Task: estimate the PBEsol result for Hf2NbO6 in P-3m1 (-1.5% uniaxial strain along [1-100]).
Answer: density of states within about 0.2 eV of the Fermi level 0.652 states/eV per atom, energy relative to the unstrained cell 1.132 meV/atom and uniaxial stress, positive in tension -2.647 GPa